DFT results

* 4H-SiC in P63mc, hexagonal, Ru interstitial (Ru_i), 4H polytype, charge -1, spin 1/2, about C1 symmetry, nucleus: Si with 4 C at 1.86 to 2.00 Å and 1 Ru at 2.29 Å, 2.29 Å from the atom with the most spin: r2SCAN on HSE06 geometries net spin on the atom (in its Voronoi cell) 0.003 electrons
* rutile TiO2, Os replacing Ti (Os_Ti), charge +2, spin 1, about C2h symmetry, nucleus: Ti with 6 O at 1.84 to 2.09 Å, 3.05 Å from the atom with the most spin, mean of 2 alike: HSE06 net spin on the atom (in its Voronoi cell) 0.007 electrons, net s spin on the atom (in its PAW sphere) 0.003 electrons, net p spin on the atom (in its PAW sphere) 0.004 electrons, net d spin on the atom (in its PAW sphere) 0.002 electrons
* monoclinic HfO2, Zr–Ta complex (Zr_Hf–Ta_Hf), charge -1, spin 1, about C1 symmetry, nucleus: Ta with 7 O at 2.10 to 2.26 Å, part of the defect and with the most spin: HSE06 net spin on the atom (in its Voronoi cell) 1.242 electrons, net s spin on the atom (in its PAW sphere) 0.126 electrons, net p spin on the atom (in its PAW sphere) 0.003 electrons, net d spin on the atom (in its PAW sphere) 1.192 electrons, net f spin on the atom (in its PAW sphere) 0.002 electrons
* quartz (SiO2) in P3221, trigonal, Sn–Al complex (Sn_Si–Al_Si), charge 0, spin 1/2, about C1 symmetry, nucleus: Si with 4 O at 1.60 to 1.62 Å, 4.62 Å from the atom with the most spin: DD-PBE0 on HSE06 geometries (remark: HSE06, which gave the structure, may spread the hole too far) net spin on the atom (in its Voronoi cell) 0.000 electrons
* zinc blende Si0.5Ge0.5 in F-43m, cubic, Hg replacing Si (Hg_Si), an ordered alloy, charge -1, spin 1/2, about Cs symmetry, nucleus: Hg with 4 Ge at 2.50 to 2.63 Å, part of the defect, 2.63 Å from the atom with the most spin: DD-PBE0 on HSE06 geometries (remark: sensitive to the k-mesh) net spin on the atom (in its Voronoi cell) 0.107 electrons
* Si-I, H–S complex (H_i–S_Si), charge 0, spin 1/2, about C3v symmetry, nucleus: Si with 4 Si at 2.36 to 2.37 Å, 5.91 Å from the atom with the most spin, mean of 6 alike: HSE06 (remark: the cell is far too small for this state) net spin on the atom (in its Voronoi cell) 0.009 electrons, net s spin on the atom (in its PAW sphere) 0.002 electrons, net p spin on the atom (in its PAW sphere) 0.002 electrons
* bixbyite Y2O3, Hf replacing Y (Hf_Y), charge 0, spin 1/2, on the Y site with 6 O at a mean 2.28 Å, about C1 symmetry, nucleus: Y with 6 O at 2.23 to 2.43 Å, with the most spin: DD-PBE0 on HSE06 geometries net spin on the atom (in its Voronoi cell) 0.168 electrons
* zinc blende GaP in F-43m, cubic, vacancy–O complex (V_Ga–O_P), charge -1, spin 1/2, about C1 symmetry, nucleus: Ga with 4 P at 2.34 to 2.38 Å, 2.34 Å from the atom with the most spin: HSE06 net spin on the atom (in its Voronoi cell) 0.006 electrons, net s spin on the atom (in its PAW sphere) -0.003 electrons, net p spin on the atom (in its PAW sphere) -0.002 electrons, net d spin on the atom (in its PAW sphere) 0.007 electrons
* wurtzite AlN, O–C complex (O_N–C_N), charge -1, spin 1/2, about Cs symmetry, nucleus: N with 4 Al at 1.87 to 1.90 Å, 1.9 Å from the atom with the most spin, mean of 2 alike: r2SCAN on HSE06 geometries (remark: this charge is never the stable one) net spin on the atom (in its Voronoi cell) 0.052 electrons
* zinc blende InP in F-43m, cubic, O–O complex (O_P–O_P), charge +1, spin 1/2, about Cs symmetry, nucleus: P with 4 In at 2.55 to 2.62 Å, 2.62 Å from the atom with the most spin, mean of 2 alike: DD-PBE0 on HSE06 geometries (remark: this charge is never the stable one) net spin on the atom (in its Voronoi cell) 0.108 electrons
* diamond-cubic Ge in Fd-3m, cubic, H–Si complex (H_i–Si_Ge), at the measured lattice, charge 0, spin 1/2, about C3v symmetry, nucleus: Ge with 4 Ge at 2.44 to 2.45 Å, 8.41 Å from the atom with the most spin, mean of 3 alike: r2SCAN on HSE06 geometries (remark: this charge is never the stable one; probably depends on the cell's size) net spin on the atom (in its Voronoi cell) 0.012 electrons
* wurtzite GaN in P63mc, Mn on Ga's site next to Sc on Ga's site, charge +2, spin 1, about Cs symmetry, nucleus: Mn with 4 N at 1.78 to 1.81 Å, part of the defect and with the most spin: PBEsol on HSE06 geometries net spin on the atom (in its Voronoi cell) 1.742 electrons
* zinc-blende GaAs in F-43m, Si on Ga's site next to interstitial H, charge +1, spin 1/2, about C3v symmetry, nucleus: Ga with 4 As at 2.44 to 2.46 Å, 5.88 Å from the atom with the most spin, mean of 3 alike: r2SCAN on HSE06 geometries (remark: this charge is never the stable one) net spin on the atom (in its Voronoi cell) 0.013 electrons
* alpha-Al2O3, Mg–Cl complex (Mg_Al–Cl_O), charge +1, spin 1/2, about C1 symmetry, nucleus: Al with 5 O at 1.77 to 2.02 Å and 1 Cl at 2.26 Å, 2.02 Å from the atom with the most spin: HSE06 (remark: this charge is never the stable one) net spin on the atom (in its Voronoi cell) -0.005 electrons, net s spin on the atom (in its PAW sphere) -0.001 electrons, net p spin on the atom (in its PAW sphere) -0.002 electrons, net d spin on the atom (in its PAW sphere) -0.001 electrons
* zircon-type ZrSiO4, P replacing Si (P_Si), charge -2, spin 1/2, about C1 symmetry, nucleus: P with 3 O at 1.65 to 1.83 Å and 1 Si at 2.45 Å, part of the defect and with the most spin: DD-PBE0 on HSE06 geometries (remark: this charge is never the stable one) net spin on the atom (in its Voronoi cell) 0.495 electrons
* BN in F-43m, cubic, vacancy–Mg complex (V_N–Mg_B), charge +1, spin 1/2, about C3v symmetry, nucleus: B with 4 N at 1.55 to 1.57 Å, 2.56 Å from the atom with the most spin, mean of 3 alike: HSE06 net spin on the atom (in its Voronoi cell) 0.003 electrons, net p spin on the atom (in its PAW sphere) 0.001 electrons
* ordered Hf0.5Zr0.5O2 in Pc, monoclinic, Y–Ti complex (Y_Zr–Ti_Hf), polar orthorhombic phase, Hf and Zr in alternate (001) planes, charge 0, spin 1/2, about C1 symmetry, nucleus: Y with 8 O at 2.16 to 3.02 Å, part of the defect, 2.38 Å from the atom with the most spin: HSE06 (remark: a lower, rearranged state exists) net spin on the atom (in its Voronoi cell) -0.001 electrons, net d spin on the atom (in its PAW sphere) -0.002 electrons
* zircon-type HfSiO4, Ni replacing Hf (Ni_Hf), charge -1, spin 3/2, about Cs symmetry, nucleus: Ni with 6 O at 1.99 to 2.13 Å, part of the defect and with the most spin: r2SCAN on HSE06 geometries net spin on the atom (in its Voronoi cell) 2.068 electrons
* β-Ga2O3 in C2/m, monoclinic, Os replacing Ga (Os_Ga), charge +2, spin 3/2, on the Ga site with 6 O at a mean 2.00 Å, about Cs symmetry, nucleus: Ga with 6 O at 1.90 to 2.19 Å, 3.14 Å from the atom with the most spin, mean of 2 alike: PBEsol on HSE06 geometries net spin on the atom (in its Voronoi cell) 0.014 electrons
* hexagonal La2O3 in P-3m1, trigonal, Bi replacing La (Bi_La), charge +1, spin 1/2, about C3v symmetry, nucleus: La with 7 O at 2.35 to 2.71 Å, 2.48 Å from the atom with the most spin, mean of 6 alike: DD-PBE0 on HSE06 geometries (remark: this charge is never the stable one) net spin on the atom (in its Voronoi cell) 0.001 electrons
* InGaZnO4 in P2/m, Tc on Ga's site, Ga and Zn ordered in rows, charge 0, spin 2, about Cs symmetry, nucleus: Tc with 5 O at 2.00 to 2.20 Å, part of the defect and with the most spin: PBEsol on HSE06 geometries net spin on the atom (in its Voronoi cell) 2.962 electrons
* tetragonal rutile SnO2, Nb–In complex (Nb_Sn–In_Sn), charge +1, spin 1/2, about Cs symmetry, nucleus: Sn with 6 O at 2.06 to 2.08 Å, 3.7 Å from the atom with the most spin: PBEsol on HSE06 geometries net spin on the atom (in its Voronoi cell) -0.001 electrons
* baddeleyite (ZrO2), vacancy–Ga complex (V_O–Ga_Zr), charge -2, spin 1/2, on the O site with 3 Zr at a mean 2.09 Å, about C1 symmetry, nucleus: Zr with 7 O at 2.05 to 2.28 Å, 3.38 Å from the atom with the most spin: HSE06 net spin on the atom (in its Voronoi cell) 0.047 electrons, net s spin on the atom (in its PAW sphere) 0.003 electrons, net d spin on the atom (in its PAW sphere) 0.030 electrons